Calculated properties

Formula & Symmetry & System & Theory & Result \\
\hline
Sr$_{14}$Al$_8$Ge$_3$(10-11) surface & R-3, rhombohedral & outermost layer a half layer of Sr, subsurface Sr and, on the other side, outermost layer a half layer of Sr, subsurface Al & DFT (r2SCAN) & average surface energy 0.73 J/m^2; average of the principal surface stresses (mean of both faces, tension positive) 0.1 N/m \\
Sc$_6$FeAs$_2$(11-20) surface & P-62m, hexagonal & outermost layer Sc, subsurface 2 Sc and, on the other side, outermost layer 2 Sc, subsurface FeAs$_2$ & DFT (r2SCAN) & average surface energy 1.11 J/m^2; average of the principal surface stresses (mean of both faces, tension positive) 1.7 N/m \\
ZrCu(0 0 1) surface & Cm, monoclinic & outermost layer 2 Zr, subsurface 2 Cu and, on the other side, outermost layer Zr, subsurface Zr and 2 Cu & DFT (r2SCAN) & average surface energy 1.64 J/m^2; average of the principal surface stresses (mean of both faces, tension positive) 1.2 N/m \\
Tb$_4$Bi$_3$(1 1 0) surface & I-43d, cubic & outermost layer a half layer of Bi, subsurface Tb & r2SCAN+rVV10 & average surface energy 1.09 J/m^2; average of the principal surface stresses (mean of both faces, tension positive) 0.6 N/m \\
In5Bi2Te & Cm & (010) surface, ending in In1.5Bi1.5 (out of In2Bi2) over In3Te and, on the other side, ending in In0.5Bi0.5 (out of In2Bi2) over In3Te & r2SCAN+rVV10 & average surface energy 0.51 J/m^2; average of the principal surface stresses (mean of both faces, tension positive) -0.1 N/m \\
YCuZnAs2 & P3m1 & (10-12) surface, ending in As over Zn and, on the other side, ending in As over YCu & DFT (r2SCAN) & average surface energy 0.67 J/m^2; average of the principal surface stresses (mean of both faces, tension positive) 0.1 N/m \\
Cd$_2$ZnO$_3$(1 1 0) surface & Imm2, orthorhombic & outermost layer a half layer of Cd, subsurface O & DFT (r2SCAN) & average surface energy 1.18 J/m^2; average of the principal surface stresses (mean of both faces, tension positive) 0.3 N/m \\
C$_{26}$H$_{22}$Bi$_2$Br$_6$S$_4$(0 1 0) surface & P-1, triclinic & outermost layer H, subsurface H, C, H, H, CHS, 2 C (out of C$_2$Br) and C and, on the other side, outermost layer Br (out of C$_2$Br), subsurface 2 Br, H, H, C, Bi, Bi, H, H and CHS & r2SCAN+rVV10 & average surface energy 0.17 J/m^2; E$_{SS}$ − E$_V$ (filled surface states) 0.28 eV; lowest empty surface level below the bottom of the conduction band 0.18 eV; average of the principal surface stresses (mean of both faces, tension positive) 0.0 N/m \\
La$_3$Pd$_2$CuIn$_3$(11-21) surface & P-62m, hexagonal & outermost layer a half layer of CuIn, subsurface 2 Pd and, on the other side, outermost layer a half layer of CuIn, subsurface La & DFT (r2SCAN) & average surface energy 1.02 J/m^2; average of the principal surface stresses (mean of both faces, tension positive) 0.9 N/m \\
CuGeAsTe(10-11) surface & R3m, rhombohedral & outermost layer a half layer of Cu, subsurface Te and, on the other side, outermost layer a half layer of Cu, subsurface As & r2SCAN+rVV10 & average surface energy 0.59 J/m^2; average of the principal surface stresses (mean of both faces, tension positive) 1.4 N/m \\
Mg$_{17}$GaAl$_{11}$(0 0 1) surface & Cm, monoclinic & outermost layer a half layer of Mg, subsurface 2 Mg, 2 Al, Mg, 2 Mg, Mg and 3 Al and, on the other side, outermost layer a half layer of Mg, subsurface 2 Al, Mg, 2 Mg, Mg and GaAl$_2$ & DFT (r2SCAN) & average surface energy 0.80 J/m^2; average of the principal surface stresses (mean of both faces, tension positive) 1.2 N/m \\
YRhIr(0 1 1) surface & Imma, orthorhombic & outermost layer Rh, subsurface Y and, on the other side, outermost layer Y, subsurface RhIr$_2$ & DFT (r2SCAN) & average surface energy 2.01 J/m^2; average of the principal surface stresses (mean of both faces, tension positive) 3.3 N/m \\
ZrGa2-type TiAl$_2$(0 0 1) surface & - & outermost layer 3 Al, subsurface Ti$_2$Al and, on the other side, outermost layer Ti$_2$Al, subsurface 3 Al & DFT (r2SCAN) & average surface energy 2.08 J/m^2; average of the principal surface stresses (mean of both faces, tension positive) 1.5 N/m \\
CaCo$_2$Ge$_2$(0 0 1) surface & I4/mmm, tetragonal & outermost layer Ge, subsurface 2 Co and, on the other side, outermost layer Ca, subsurface Ge & DFT (r2SCAN) & average surface energy 1.22 J/m^2; average of the principal surface stresses (mean of both faces, tension positive) 0.4 N/m \\
ScTi$_4$N$_5$(0 1 1) surface & Immm, orthorhombic & outermost layer N, subsurface Ti, N, Ti, N, Ti, N and Ti and, on the other side, outermost layer Sc, subsurface N & DFT (r2SCAN) & average surface energy 2.20 J/m^2; average of the principal surface stresses (mean of both faces, tension positive) 2.4 N/m \\
SrMg9Ga3 & C2/m & (001) surface, ending in 2 Mg over 2 Mg and MgGa and, on the other side, ending in SrGa2 over 2 Mg & DFT (r2SCAN) & average surface energy 0.84 J/m^2; average of the principal surface stresses (mean of both faces, tension positive) 0.9 N/m \\
BaSn$_3$O$_4$(11-20) surface & P-62c, hexagonal & outermost layer a half layer of Sn, subsurface Sn, a half layer of O, O, a half layer of Sn and BaO and, on the other side, outermost layer a half layer of Sn, subsurface a half layer of O, a half layer of Sn and BaO & DFT (r2SCAN) & average surface energy 0.46 J/m^2; lowest empty surface level below the bottom of the conduction band 0.34 eV; average of the principal surface stresses (mean of both faces, tension positive) 0.2 N/m \\
Na$_3$Y(CO$_3$)$_3$(0 1 0) surface & Ama2, orthorhombic & outermost layer 2 O, subsurface 2 O and 2 O and, on the other side, outermost layer O, subsurface O and NaCO & DFT (r2SCAN) & average surface energy 0.63 J/m^2; E$_{SS}$ − E$_V$ (filled surface states) 0.76 eV; lowest empty surface level below the bottom of the conduction band 0.84 eV; average of the principal surface stresses (mean of both faces, tension positive) 0.6 N/m \\
AsTeSe4 & C2/m & (11-1) surface, ending in half a plane of Se over Se and AsTe and, on the other side, ending in half a plane of Se over Se & r2SCAN+rVV10 & average surface energy 0.33 J/m^2; average of the principal surface stresses (mean of both faces, tension positive) -1.1 N/m \\
Nb2GaC & R3m & (0001) surface, ending in Ga over Nb and C and, on the other side, ending in Nb over C & DFT (r2SCAN) & average surface energy 2.48 J/m^2; average of the principal surface stresses (mean of both faces, tension positive) 0.9 N/m \\
MnIr$_5$Al$_4$(0 0 1) surface & P4/mmm, tetragonal & outermost layer Ir, subsurface Al and, on the other side, outermost layer Mn, subsurface Ir & DFT (r2SCAN) & average surface energy 2.50 J/m^2; average of the principal surface stresses (mean of both faces, tension positive) 2.5 N/m \\
Cu2CdIn2Se5 & Cm & (001) surface, ending in half a plane of Se over Cu and, on the other side, ending in half a plane of Se over CuSe & r2SCAN+rVV10 & average surface energy 0.72 J/m^2; average of the principal surface stresses (mean of both faces, tension positive) 0.0 N/m \\
MnAl$_{10}$(1 1 0) surface & Fd-3m, cubic & outermost layer 5 Al, subsurface 2 Al and, on the other side, outermost layer MnAl$_5$, subsurface 5 Al & DFT (r2SCAN) & average surface energy 1.07 J/m^2; average of the principal surface stresses (mean of both faces, tension positive) 1.5 N/m \\
CdSnSbP & Cc & (11-1) surface, ending in half a plane of Sb over Cd and, on the other side, ending in half a plane of Sb over Sn, Sb and Sn & r2SCAN+rVV10 & average surface energy 0.71 J/m^2; average of the principal surface stresses (mean of both faces, tension positive) 0.6 N/m \\